{"compound": "reaction C2* → 2 C* on Ru/Si-terminated CsCl-type RuSi(110) precovered with 12.3 Si per nm²", "system": "A = 0.97 nm²", "method": "rev-vdW-DF2", "remark": "the saddle has no imaginary mode on a rigid slab", "stretched C–C distance of the dissociating bond in the transition state [Å]": 2.62, "transition-state net Bader charge of the adsorbate [e]": -3.94, "E_ZPE(TS) − E_ZPE(IS) [eV]": -0.04}